Computed values

According to r2SCAN molecular dynamics, one impact of a neutral 50 eV Ar atom on Si(111) surface terminated by one H per top-layer Si, after replacement of 5.2 per nm² of the H by Cl (incident along the normal, aimed at a point 0.1 Å from the highest Si atom, on a line that passes 0.10 Å from H 1.5 Å above the top and 0.10 Å from Si at the top, slab at 0 K, depths below the host's highest atom, negative above it) (remark: one trajectory, not a mean) has a distance from the projectile to the nearest atom at 0.8 fs of 2.96 angstrom, a distance from the projectile to the nearest atom at 5 fs of 2.31 angstrom, a distance from the projectile to the nearest atom at 9.2 fs of 1.73 angstrom, a distance from the projectile to the nearest atom at 13.4 fs of 1.31 angstrom, a distance from the projectile to the nearest atom at 17.3 fs of 1.12 angstrom and a distance from the projectile to the nearest atom at 18.2 fs of 1.21 angstrom.